formula & system & theory & remark & result \\
\hline
low-density a-InGaZnO4 (ρ = 5.53 g/cm³) & O atom (neighbours Ga at 1.88 Å (which has 4 O), In at 2.12 Å (5 O), In at 2.18 Å (5 O); 2.89 Å from the defect) at an O vacancy (charge +2; the missing O was bonded to 3 In; nearest metals In at 2.3 Å, In at 2.4 Å, In at 3.0 Å, Ga at 3.5 Å and In at 3.6 Å), convolved with a 1 eV broadening function, energies calibrated on the observed peak of ZnO & r2SCAN with half a core hole & such values missed their lab check; a learned potential made the glass; includes a lasting rearrangement of the glass & leading-edge position of the O K-edge XAS at σ_abs = 0.25 Mb 530.66 eV; centroid energy of the O K-edge absorption spectrum between 528 and 548 eV 538.36 eV; energy position of peak 1 of 2 in the O K-edge X-ray absorption near-edge structure 533.8 eV; energy position of oxygen K-edge XANES peak 2 of 2 538.4 eV \\
amorphous In-Ga-Zn oxide (In:Ga:Zn = 4:1:1) & O atom (neighbours Ga at 1.94 Å (which has 6 O), In at 2.16 Å (6 O), In at 2.26 Å (6 O), In at 2.55 Å (6 O)), defect-free, quenched sample 4, 1 eV broadening, energy scale calibrated to ZnO's measured peak & r2SCAN with half a core hole & such values missed their lab check; a learned potential made the glass & leading-edge position of the O K-edge XAS at σ_abs = 0.25 Mb 531.22 eV; centroid energy of the O K-edge absorption spectrum between 528 and 548 eV 538.43 eV; energy position of peak 1 of 2 in the O K-edge X-ray absorption near-edge structure 534.2 eV; energy position of oxygen K-edge XANES peak 2 of 2 539.3 eV \\
amorphous phase of In-Ga-Zn-O with 2:2:1 cation stoichiometry & O atom (neighbours Ga at 1.81 Å (which has 4 O), Ga at 1.92 Å (5 O), In at 2.18 Å (6 O)), sample 1, generated by quenching, no defect introduced, smeared by 1 eV, energy axis anchored to the peak position measured for ZnO & LAK with a full core hole on r2SCAN geometries & such values missed their lab check; a learned potential made the glass & leading-edge position of the O K-edge XAS at σ_abs = 0.25 Mb 532.26 eV; centroid energy of the O K-edge absorption spectrum between 528 and 548 eV 538.22 eV; energy position of peak 1 of 3 in the O K-edge X-ray absorption near-edge structure 535.8 eV; energy position of oxygen K-edge XANES peak 2 of 3 539.6 eV; energy of the 3rd of 3 absorption maxima at the oxygen K edge 543.9 eV \\
amorphous phase of In-Ga-Zn-O with 3:1:1 cation stoichiometry & O atom (neighbours Ga at 1.91 Å (which has 4 O), Zn at 2.01 Å (4 O), Zn at 2.02 Å (4 O), In at 2.47 Å (6 O)), sample 1, generated by quenching, no defect introduced, smeared by 1 eV, energy axis anchored to the peak position measured for ZnO & LAK with a full core hole on r2SCAN geometries & such values missed their lab check; a learned potential made the glass & leading-edge position of the O K-edge XAS at σ_abs = 0.25 Mb 532.05 eV; centroid energy of the O K-edge absorption spectrum between 528 and 548 eV 538.26 eV; energy position of peak 1 of 3 in the O K-edge X-ray absorption near-edge structure 534.3 eV; energy position of oxygen K-edge XANES peak 2 of 3 536.0 eV; energy of the 3rd of 3 absorption maxima at the oxygen K edge 540.5 eV \\
amorphous phase of In-Ga-Zn-O with 2:1:1 cation stoichiometry & O atom (neighbours In at 2.07 Å (which has 5 O), In at 2.11 Å (5 O), In at 2.18 Å (6 O)), sample 1, generated by quenching, no defect introduced, smeared by 1 eV, energy axis anchored to the peak position measured for ZnO & r2SCAN with a full core hole & such values missed their lab check; a learned potential made the glass & leading-edge position of the O K-edge XAS at σ_abs = 0.25 Mb 530.88 eV; centroid energy of the O K-edge absorption spectrum between 528 and 548 eV 538.15 eV; energy position of peak 1 of 3 in the O K-edge X-ray absorption near-edge structure 532.7 eV; energy position of oxygen K-edge XANES peak 2 of 3 537.5 eV; energy of the 3rd of 3 absorption maxima at the oxygen K edge 539.6 eV \\
amorphous In-Ga oxide (In:Ga = 3:1) & O atom (neighbours Ga at 1.86 Å (which has 4 O), Ga at 1.90 Å (4 O), In at 2.14 Å (6 O)), defect-free, quenched sample 1, 1 eV broadening, energy scale calibrated to ZnO's measured peak & LAK with a full core hole on r2SCAN geometries & such values missed their lab check; a learned potential made the glass & leading-edge position of the O K-edge XAS at σ_abs = 0.25 Mb 532.60 eV; centroid energy of the O K-edge absorption spectrum between 528 and 548 eV 538.40 eV; energy position of peak 1 of 3 in the O K-edge X-ray absorption near-edge structure 535.3 eV; energy position of oxygen K-edge XANES peak 2 of 3 539.2 eV; energy of the 3rd of 3 absorption maxima at the oxygen K edge 544.7 eV \\
non-crystalline In-Zn oxide of metal composition In:Zn = 1:1 & O atom (neighbours Zn at 1.96 Å (which has 5 O), Zn at 1.97 Å (4 O), Zn at 2.04 Å (4 O), In at 2.17 Å (6 O)), sample 2, generated by quenching, no defect introduced, smeared by 1 eV, energy axis anchored to the peak position measured for ZnO & r2SCAN with half a core hole & such values missed their lab check; a learned potential made the glass & leading-edge position of the O K-edge XAS at σ_abs = 0.25 Mb 531.78 eV; centroid energy of the O K-edge absorption spectrum between 528 and 548 eV 538.81 eV; energy position of peak 1 of 3 in the O K-edge X-ray absorption near-edge structure 535.8 eV; energy position of oxygen K-edge XANES peak 2 of 3 539.0 eV; energy of the 3rd of 3 absorption maxima at the oxygen K edge 545.3 eV \\
amorphous phase of In-Ga-Zn-O with 5:1:3 cation stoichiometry & O atom (neighbours Ga at 1.85 Å (which has 4 O), Zn at 1.97 Å (4 O), In at 2.11 Å (5 O), Zn at 2.46 Å (3 O); 3.19 Å from the defect) at an O vacancy (charge 0; the missing O was bonded to 2 In and 2 Zn; nearest metals Zn at 1.7 Å, Zn at 1.8 Å, In at 2.4 Å, In at 2.7 Å and Zn at 2.7 Å), convolved with a 1 eV broadening function, energies calibrated on the observed peak of ZnO & LAK with a full core hole on r2SCAN geometries & such values missed their lab check; a learned potential made the glass & leading-edge position of the O K-edge XAS at σ_abs = 0.25 Mb 531.74 eV; centroid energy of the O K-edge absorption spectrum between 528 and 548 eV 538.34 eV; position of the only O K-edge absorption peak 534.8 eV \\
amorphous In-Zn oxide (In:Zn = 1:3) & O atom (neighbours Zn at 1.97 Å (which has 4 O), Zn at 2.00 Å (4 O), Zn at 2.05 Å (4 O), Zn at 2.16 Å (4 O); 1.97 Å from the defect) at an O vacancy (charge +2; the missing O was bonded to 2 In and 2 Zn; nearest metals Zn at 1.8 Å, Zn at 2.4 Å, In at 2.6 Å, Zn at 2.6 Å and In at 2.7 Å), 1 eV broadening, energy scale calibrated to ZnO's measured peak & LAK with a full core hole on r2SCAN geometries & such values missed their lab check; a learned potential made the glass & leading-edge position of the O K-edge XAS at σ_abs = 0.25 Mb 531.34 eV; centroid energy of the O K-edge absorption spectrum between 528 and 548 eV 538.42 eV; energy position of peak 1 of 4 in the O K-edge X-ray absorption near-edge structure 533.5 eV; energy position of oxygen K-edge XANES peak 2 of 4 536.4 eV; energy of the 3rd of 4 absorption maxima at the oxygen K edge 542.2 eV; oxygen K-edge absorption peak energy (4th of 4 peaks) 546.5 eV \\
amorphous phase of In-Ga-Zn-O with 1:3:6 cation stoichiometry & mean spectrum of 32 random O atoms, no defects, spectrum broadened by 1 eV and calibrated in energy to the experimental ZnO peak & r2SCAN with half a core hole & such values missed their lab check; a learned potential made the glass & leading-edge position of the O K-edge XAS at σ_abs = 0.25 Mb 532.18 eV; centroid energy of the O K-edge absorption spectrum between 528 and 548 eV 538.94 eV; position of the only O K-edge absorption peak 537.6 eV \\
amorphous phase of In-Ga-Zn-O with 1:2:1 cation stoichiometry & O atom (neighbours Ga at 1.84 Å (which has 5 O), Ga at 1.85 Å (4 O), Zn at 2.16 Å (5 O), Zn at 2.44 Å (5 O)), sample 1, generated by quenching, no defect introduced, smeared by 1 eV, energy axis anchored to the peak position measured for ZnO & r2SCAN with half a core hole & such values missed their lab check; a learned potential made the glass & leading-edge position of the O K-edge XAS at σ_abs = 0.25 Mb 532.78 eV; centroid energy of the O K-edge absorption spectrum between 528 and 548 eV 538.93 eV; position of the only O K-edge absorption peak 535.9 eV \\
non-crystalline In-Ga oxide of metal composition In:Ga = 1:1 & O atom (neighbours Ga at 1.90 Å (which has 4 O), Ga at 1.96 Å (4 O), In at 2.27 Å (5 O), In at 2.32 Å (5 O); 2.5 Å from the defect) at an O vacancy (charge +2; the missing O was bonded to 1 In and 2 Ga; nearest metals In at 2.1 Å, Ga at 2.2 Å, Ga at 2.3 Å, Ga at 2.7 Å and Ga at 3.2 Å), convolved with a 1 eV broadening function, energies calibrated on the observed peak of ZnO & r2SCAN with a full core hole & such values missed their lab check; a learned potential made the glass; includes a lasting rearrangement of the glass & leading-edge position of the O K-edge XAS at σ_abs = 0.25 Mb 532.50 eV; centroid energy of the O K-edge absorption spectrum between 528 and 548 eV 538.44 eV; energy position of peak 1 of 2 in the O K-edge X-ray absorption near-edge structure 534.7 eV; energy position of oxygen K-edge XANES peak 2 of 2 538.8 eV \\
amorphous phase of In-Ga-Zn-O with 1:1:4 cation stoichiometry & O atom (neighbours Ga at 1.82 Å (which has 4 O), Zn at 1.94 Å (4 O), Zn at 2.08 Å (5 O)), sample 1, generated by quenching, no defect introduced, smeared by 1 eV, energy axis anchored to the peak position measured for ZnO & r2SCAN with a full core hole & such values missed their lab check; a learned potential made the glass & leading-edge position of the O K-edge XAS at σ_abs = 0.25 Mb 531.95 eV; centroid energy of the O K-edge absorption spectrum between 528 and 548 eV 538.66 eV; energy position of peak 1 of 2 in the O K-edge X-ray absorption near-edge structure 535.4 eV; energy position of oxygen K-edge XANES peak 2 of 2 542.8 eV \\